Calculated properties

compound	symmetry	system	functional	remark	result
Co(0001) with a single adatom	-	added Co atom (originally bonded to 3 Co) carrying 2 Cl and 1 CO, surface unit cell of 1.31 nm²	r2SCAN+rVV10	a state may be metastable	Bader charge of the Co atom 0.58 e; total Bader charge of the ligands -1.82 e; outward displacement of the Co atom 0.08 Å; length of the Co atom's shortest bond to the surface 2.25 Å; number of the Co atom's remaining bonds to the surface 4
(10-14) surface of CoCl2	-	top Co atom (originally bonded to 5 Cl) carrying 2 hfac (the surface has 2 Cl fewer), surface unit cell of 1.49 nm²	r2SCAN+rVV10	crowded by its periodic images	Bader charge of the Co atom 1.36 e; total Bader charge of the ligands -1.51 e; outward displacement of the Co atom 0.38 Å; length of the Co atom's shortest bond to the surface 2.40 Å; number of the Co atom's remaining bonds to the surface 3
Co on Mo's site in free-standing monolayer 2H-MoSe2	-	-	HSE06 hybrid DFT	such sites, shapes and spins missed their lab check	Bader charge of the Co atom (charge 0) 0.67 e; net spin moment (charge -1) 4 μB; distance from the Co atom to its nearest neighbour, Se (charge -1) 2.40 Å; Bader charge of the Co atom (charge -1) 0.69 e; net spin moment (charge -2) 5 μB; distance from the Co atom to its nearest neighbour, Se (charge -2) 2.53 Å
wurtzite GaN	No. 186	cobalt on the gallium site	r2SCAN meta-GGA	this charge state isn't settled	Bader charge of the Co atom (defect charge +1) 1.46 e
tetragonal BaTiO3	No. 99	cobalt on the barium site	r2SCAN meta-GGA	the perfect host is probably unstable at 0 K	Bader charge of the Co atom (defect charge +2) 1.61 e; Bader charge of the Co atom (defect charge +1) 1.44 e; Bader charge of the Co atom (defect charge 0) 1.30 e